Computed values

- copper(I) telluride (C2/m), bismuth replacing tellurium, 1/8 substitution: r2SCAN+D3(BJ) cell length a 7.827 angstrom, lattice parameter b 3.848 angstrom, c-axis lattice parameter 7.447 angstrom, doped-site bond distance d_avg, averaged over the 6 nearest neighbours 2.762 angstrom, atomic volume change ΔΩ/Ω0 0.006 %
- AgPd6Pt (P4/mmm), iron replacing platinum, 1/4 substitution: PBEsol cell length a 3.896 angstrom, c-axis lattice parameter 7.778 angstrom, doped-site bond distance d_avg, averaged over the 12 nearest neighbours 2.708 angstrom, atomic volume change ΔΩ/Ω0 -0.469 %
- Pd (Fm-3m), Zr substituting for Pd, 1 in 27: r2SCAN cell length a 3.921 angstrom, doped-site bond distance d_avg, averaged over the 12 nearest neighbours 2.765 angstrom, atomic volume change ΔΩ/Ω0 1.164 %
- Y9Sn3PTe5 (C2), close pair: r2SCAN cell length a 14.44 angstrom, lattice parameter b 13.01 angstrom, c-axis lattice parameter 12.33 angstrom, shortest P–P distance 4.251 angstrom
- FeSb2O6 (P4_2/mnm): r2SCAN cell length a 4.686 angstrom, c-axis lattice parameter 9.415 angstrom, theoretical density 6.351 g/cm3, mean nearest-neighbour (NN) spacing 2.012 angstrom, shortest interatomic distance d_min 2.002 angstrom
- ZnCo2Si (P4/mmm): r2SCAN cell length a 2.705 angstrom, c-axis lattice parameter 5.909 angstrom, theoretical density 8.117 g/cm3, mean nearest-neighbour (NN) spacing 2.372 angstrom, shortest interatomic distance d_min 2.323 angstrom
- CdAs2 (I4122): r2SCAN cell length a 8.054 angstrom, c-axis lattice parameter 4.705 angstrom; vs lab value: a = 7.95, c = 4.68 Å (tetragonal)
- LaCa3Sr2Te6 (C2/m): r2SCAN cell length a 20.03 angstrom, lattice parameter b 4.580 angstrom, c-axis lattice parameter 9.210 angstrom